SrNiO3 (space group P63mc), (10-10) surface, 9.3 Å film
functional: DFT (PBEsol)
VBM depth below vacuum: 4.15 eV

CaY4Rh5 (space group P4/mmm)
functional: HSE12s
density of states N(E) averaged over approximately E_F ± 0.2 eV: 0.337 states/eV per atom

Ca2SnO4 (space group Pbam), Na-for-Sn substitution (Na_Sn), 1 in 4
functional: r2SCAN+D3(BJ)
substitution energy E_sub: 6.96 eV

CaSiO3-walstromite, Bi-for-Si substitution (Bi_Si) (site 1 of 3), 1 in 6
functional: r2SCAN+rVV10
net spin magnetization integrated over the cell: 1 Bohr magnetons
max. atomic spin moment m_s: 0.317 Bohr magnetons